First-principles data

Formula & System & Method & Remark & Core-level Co 2p3/2 binding-energy shift (relative to the substrate's own line) [eV] \\
\hline
uncovered (111) face of CoSi$_{2}$ with a terminal silicon–cobalt–silicon trilayer & surface Co atom (bonded to 7 Si, and to Cl and Ti of the adsorbate; 0.4 Å below the adsorbate-free surface's top heavy atom) beside reacted TiCl4 (split into Cl3Ti (on Co and Si) and Cl (on Co and Si)), coverage 0.91 per nm² & PBEsol ΔSCF on r²SCAN+rVV10 geometries & its lab check passed, but had no case like this; other products may be lower & -0.10 \\
bare Co(0001) & surface Co atom (bonded to 9 Co, and to Al of the adsorbate; level with the adsorbate-free surface's top heavy atom; one of 3 alike) beside reacted AlMe2Cl (split into CH3Al (on Co), CH3 (on Co) and Cl (on Co)), coverage 1.19 per nm² & PBEsol ΔSCF on r²SCAN+rVV10 geometries & its lab check passed, but had no case like this; other products may be lower; about the mean of a spin-split line & -0.16 \\